tetragonal Mg₂Rh₉Zn (space group P4/mmm) / r2SCAN / zz component of the Mg electric-field-gradient tensor in its principal axis system 0.00 ×10²¹ V/m² / zz component of the Zn electric-field-gradient tensor in its principal axis system -0.18 ×10²¹ V/m² / asymmetry parameter of the electric field gradient at Zn 0.00 / Zn quadrupolar coupling constant CQ (absolute value) 0.524 MHz / highest Zn NQR frequency 0.157 MHz
orthorhombic Ga₃MgRh₂ (space group Cmmm) / r2SCAN / zz component of the Mg electric-field-gradient tensor in its principal axis system 3.73 ×10²¹ V/m² / asymmetry parameter of the electric field gradient at Mg 0.48 / Mg quadrupolar coupling constant CQ (absolute value) 18.0 MHz / highest Mg NQR frequency 5.18 MHz / zz component of the Rh electric-field-gradient tensor in its principal axis system -4.90 ×10²¹ V/m² / asymmetry parameter of the electric field gradient at Rh 0.01
tetragonal IrRh₄ (space group I4/m) / r2SCAN / zz component of the Rh electric-field-gradient tensor in its principal axis system -0.16 ×10²¹ V/m² / asymmetry parameter of the electric field gradient at Rh 0.79
GaAlSb2 (space group P-4m2) / r2SCAN+rVV10 / zz component of the Ga electric-field-gradient tensor in its principal axis system -0.018 ×10²¹ V/m² / asymmetry parameter of the electric field gradient at Ga 0.00 / Ga quadrupolar coupling constant CQ (absolute value) 0.074 MHz / highest Ga NQR frequency 0.037 MHz / zz component of the Al electric-field-gradient tensor in its principal axis system 0.00 ×10²¹ V/m² / zz component of the Sb electric-field-gradient tensor in its principal axis system -6.55 ×10²¹ V/m²
rhombohedral Ga₄NiRh₂Y (space group R-3m) / r2SCAN / zz component of the Y electric-field-gradient tensor in its principal axis system 2.59 ×10²¹ V/m² / asymmetry parameter of the electric field gradient at Y 0.00
beta-Rb2CO3 (space group Pnma) / r2SCAN / zz component of the C electric-field-gradient tensor in its principal axis system 3.09 ×10²¹ V/m² / asymmetry parameter of the electric field gradient at C 0.03
hexagonal In₃Lu₅ (space group P6₃/mcm) / r2SCAN / zz component of the In electric-field-gradient tensor in its principal axis system 15.3 ×10²¹ V/m² / asymmetry parameter of the electric field gradient at In 0.35 / In quadrupolar coupling constant CQ (absolute value) 285 MHz / highest In NQR frequency 47.0 MHz
rhombohedral Cs₃Np₃PbS₈ (space group R-3m) / r2SCAN+rVV10 / zz component of the Cs electric-field-gradient tensor in its principal axis system -12.4 ×10²¹ V/m² / asymmetry parameter of the electric field gradient at Cs 0.79 / Cs quadrupolar coupling constant CQ (absolute value) 1.03 MHz / highest Cs NQR frequency 0.205 MHz / zz component of the Pb electric-field-gradient tensor in its principal axis system 0.43 ×10²¹ V/m² / asymmetry parameter of the electric field gradient at Pb 0.00